Computed values

At the GGA-PBEsol level, NaCl3 (space group R-3m) (+0.5% uniaxial strain along [1-100]) shows a total energy per atom referenced to zero strain of -0.077 meV atom⁻¹ and a uniaxial normal stress (compression negative) of 0.017 GPa.
At the r²SCAN level, InVO4 (space group I41/a) (+4.5% shear strain between [100] and [001]) shows a total energy per atom referenced to zero strain of 2.360 meV atom⁻¹ and a τ_shear of 1.503 GPa.
According to GGA-PBEsol, beta-MoSi2 (space group P6222) (+0.8% biaxial strain in the (10-10) plane) has a total energy per atom referenced to zero strain of 2.581 meV atom⁻¹ and a mean biaxial stress (tension positive) of 4.013 GPa.
According to GGA-PBEsol, Ba₂Pd₆GaAs (space group R-3m) (uniaxially strained by -1.5% along [0001], zero transverse strain) has a total energy per atom referenced to zero strain of 1.798 meV atom⁻¹ and a uniaxial normal stress (compression negative) of -1.828 GPa.